Simulation summary

Crystal & Functional & Remark & Result \\
\hline
Ir(CH$_{2}$CHCH$_{2}$)(CO)$_{3}$ + HI → IrH(CH$_{2}$CHCH$_{2}$)I(CO)$_{3}$ (gas phase, oxidative addition) & PBE0-D3(BJ)//ωB97X-D3(BJ) & the same calculation in ωB97M-V missed its lab check on activation energies; part of the path wasn't followed, so the barrier may be higher & activation enthalpy at 298 K (from separated reactants, singlet path) 33.1 kJ/mol \\
gas-phase ligand exchange between SiH$_{3}$N(CH$_{3}$)$_{2}$ and SiF$_{4}$ to form SiH$_{2}$FN(CH$_{3}$)$_{2}$ and SiHF$_{3}$ & r²SCAN-D4//ωB97X-D3(BJ) & not checked against measurements & activation enthalpy at 298 K (from separated reactants, singlet path) 121.4 kJ/mol \\
gas-phase ligand exchange between RuH$_{2}$(O)F$_{2}$ and SiH$_{4}$ to form RuH$_{3}$(O)F and SiH$_{3}$F & ωB97M-V//ωB97X-D3(BJ) & not checked against measurements; a species has a lower, rearranged form & activation enthalpy at 298 K (from separated reactants, singlet path) 30.7 kJ/mol \\
addition channel of the gas-phase RuOF$_{4}$ + N$_{2}$H$_{4}$ reaction leading to Ru(NH$_{2}$NH)(OH)F$_{4}$ & PW6B95-D3(BJ)//ωB97X-D3(BJ) & not checked against measurements & activation enthalpy at 298 K (from separated reactants, triplet path) -13.4 kJ/mol \\